SrYO (C2/m) by GAM (remark: doubtful: it includes the strain energy of another functional's geometry) => formation energy -1.7 eV per atom
tetragonal Ti$_4$WIn$_3$ (#123), neutral W vacancy, cell size N$_{atoms}$ = 32 by r²SCAN => mean outward shift of the defect site's first shell of neighbours -0.075 Å, largest shift of a host atom 0.079 Å
rhombohedral IGZO (#160), Ge at the Zn position, on 1 of 4 sublattice sites by HSE (remark: doubtful: it includes the strain energy of another functional's geometry) => substitution energy 2.5 eV
orthorhombic Cu$_3$AsSe$_4$ (#31), (110) facet, 10.1 Å thick film by DFT-LDA (remark: doubtful: it includes the strain energy of another functional's geometry) => surface energy 0.5 J/m²
L12 MnNi3 (Pm-3m), (311) surface, 6.3 Å film by HSE => density of states within about 0.2 eV of the Fermi level 0.233 states/eV per atom, spin polarisation near the Fermi level -28.91 %, largest spin moment on one atom 4.197 μB
monoclinic Sr$_2$ZnPAs (#11), (100) facet, 7.0 Å thick film by HSE => electron affinity 2.4 eV
triclinic Hg$_2$Zn$_4$S$_3$Se$_3$ (#1), Bi at the S position (site 2 of 3), on 1 of 6 sublattice sites by GGA-PBEsol => substitution energy 2.4 eV
orthorhombic Mn$_6$Rh$_5$Pd (#65), (010) facet, 12.7 Å thick film by HSE => net magnetic moment 2.4 μB per atom